Simulation summary

PBE0-D3(BJ) predicts that the gas-phase reaction In(SiMe3)3 → In(SiMe3)2 + SiMe3 (remark: not checked against measurements) has a bond dissociation enthalpy at 298 K of 242.2 kJ/mol and a reaction entropy at 298 K and 1 bar of 182 J/(mol K).
harmonic transition-state theory on optB88-vdW//rev-vdW-DF2 gives CH3O(ads) → HCHO(ads) + H(ads) on Si-terminated C54-phase TiSi2(111) (remark: the same calculation in rev-vdW-DF2 missed its lab check on barriers) a log10 of the forward rate constant in s⁻¹ (200 °C) of -1.0, a log10 of the forward rate constant in s⁻¹ (300 °C) of 1.3, a log10 of the forward rate constant in s⁻¹ (400 °C) of 3.0 and a log10 of the backward rate constant in s⁻¹ (300 °C, per site at unit coverages) of 5.0.
transition-state theory on r2SCAN+rVV10 predicts that bis(ethylcyclopentadienyl)ruthenium adsorbed on a full inhibitor layer of acetic acid (bound by AcOH + NH2* → C2H3O2* + NH3; 4.3 per nm²) on amorphous Si3N4 surface with 4.3 NH2 nm⁻² and 4.3 NH nm⁻² (1.16 nm² periodic slab, gas held at 10 Pa) (remark: not checked against measurements; one patch of a glass that a learned potential made; the slab has a lower form; with estimated vibrations) has a log10 of the equilibrium fractional coverage by the intact molecule, ignoring reactions (250 °C) of -7.0.
vdW-DF2 predicts that hydrogen adatom on a clean palladium (111) surface (areal density of adsorbates: 0.95 nm⁻²) (remark: the same calculation in r2SCAN+rVV10 missed its lab check) has an adsorption energy (negative if bound) of -2.72 eV and an adsorption energy (against half a free H2 molecule) of -0.28 eV.
LAK on r2SCAN geometries gives Si3Ge (P-4m2) with B on 3.12% of the Ge sites (3.8×10²⁰ cm⁻³) (ordered alloy, periodic array of neutral dopants, at the undoped r2SCAN lattice, no spin-orbit coupling) (remark: the same calculation in HSE06 missed its lab check) an optical effective mass of the holes of 0.342 m_e and a unscreened plasma energy of 1.23 eV.
r2SCAN with semicore states predicts that an In atom (bonded to 6 O at 2.09 to 2.41 Å) in amorphous In-Ga oxide (In:Ga = 1:2) (defect-free, quenched sample 2) (remark: such values missed their lab check, which had only other elements; a learned potential made the glass; the sign means little, as η is near 1) has a quadrupole coupling C_Q of ¹¹⁵In of -175 MHz.
r2SCAN+rVV10 predicts that regular Al-O bond near the a-Al2O3/a-In3GaZn2O8 interface (0.0 Å into the amorphous Al2O3 from interface 1, total charge 0, reaction: among the atoms of Al-O + HF, a step that breaks Zn-O, Zn-O, O-H, O-Al and Al-O and forms Ga-O, Zn-O, Zn-O, Zn-O, O-H and Al-O) (remark: one path at one site in one model; may include a change elsewhere in the stack; not checked against measurements) has an energy of the initial state relative to the neutral site alone and HF in the gas of -0.50 eV and an energy of the final state relative to the neutral site alone and HF in the gas of -0.69 eV.
r2SCAN+rVV10 predicts that the etch step (*O)2SiF2 + HCl(g) + H2O(g) → (*O)SiClF2 + *OH + H2O(g) (HCl breaking the Si-O back bond, with H2O as the proton's relay) on α-quartz SiO2(0001) surface with 9.7 geminal OH groups per nm² (computational cell spanning 1.44 nm² in the surface plane) (remark: this method missed its lab check on barriers; a higher saddle may lie on the way; the saddle covers only a later part of the step) has a transition-state energy (relative to the separated reactants) of 0.45 eV.